Computed values

Calculations on LaHBrF [R-3m] with r2SCAN+rVV10 yield an energy above the convex hull of 19 meV per atom, a cohesive energy per atom of 4.77 eV atom⁻¹ and a mass density of 5.20 g/cm^3. With DFT (r2SCAN), we obtain for the (20-1) surface of Mg5Rh [C2/m] (ending in Mg over Mg and Mg) a workfunction of 3.64 eV. With r2SCAN+rVV10 with HSE06 band edges, we obtain for a Be substitutional on Al (Be_Al) in wurtzite aluminum antimonide an acceptor ionization energy (0/-1) of 0.05 eV and an acceptor level (0/-1) below E_c of 1.59 eV. Calculations on Al2Ba3Se6(11-1) surface [C2/c] (Se-terminated, with Ba beneath) with r2SCAN+rVV10 yield an out-of-plane displacement of outer selenium atoms (positive away from the slab centre) of 0.07 angstrom.